{"compound": "ordered Hf₀.₅Ti₀.₅O₂", "space_group": "Pmn2₁, #31", "system": "[010] axis strained uniaxially by -3%", "method": "CHGNet 0.3.0 (machine-learned potential)", "E(ε) − E(0) [meV/atom]": 1.817, "longitudinal stress in uniaxial tension (+) or compression (−) [GPa]": -1.008}
{"compound": "InGaAl2O6", "space_group": "R3", "system": "+2% uniaxial strain along [0001]", "method": "r2SCAN meta-GGA", "E(ε) − E(0) [meV/atom]": 3.741, "longitudinal stress in uniaxial tension (+) or compression (−) [GPa]": 6.160}
{"compound": "Li₄Ag₃NaS₄", "space_group": "P4̄3m, #215", "system": "+1% equibiaxial strain in (001)", "method": "DFT-LDA", "E(ε) − E(0) [meV/atom]": 0.939, "avg. in-plane stress (+ = tension) [GPa]": 0.897}
{"compound": "InScO₃", "space_group": "R3c, #161", "system": "(0001)-plane biaxial strain: -4.5%, cell clamped out of plane", "method": "DFT (PBE)", "E(ε) − E(0) [meV/atom]": 73.09, "avg. in-plane stress (+ = tension) [GPa]": -22.84}
{"compound": "SnZrSr₂O₆", "space_group": "I4/m, #87", "system": "(001)-plane biaxial strain: +1.5%, cell clamped out of plane", "method": "DFT (PBEsol)", "E(ε) − E(0) [meV/atom]": 5.810, "avg. in-plane stress (+ = tension) [GPa]": 4.808}
{"compound": "ordered Ge₀.₂₅Si₀.₇₅O₂", "space_group": "Cmmm, #65", "system": "(001)-plane biaxial strain: +2.4%, cell clamped out of plane", "method": "SevenNet-0 (machine-learned potential)", "E(ε) − E(0) [meV/atom]": 15.40, "avg. in-plane stress (+ = tension) [GPa]": 11.24}
{"compound": "Ti₂La₂O₇", "space_group": "Cmc2₁, #36", "system": "under +1.2% shear between [010] and [100]", "method": "r2SCAN meta-GGA", "E(ε) − E(0) [meV/atom]": 0.448, "shear stress σ_s [GPa]": 0.906}
{"compound": "CuCo3", "space_group": "P-6m2", "system": "+3.38% shear strain between [1-100] and [0001]", "method": "MEAM (force field)", "E(ε) − E(0) [meV/atom]": 2.694, "shear stress σ_s [GPa]": 2.255}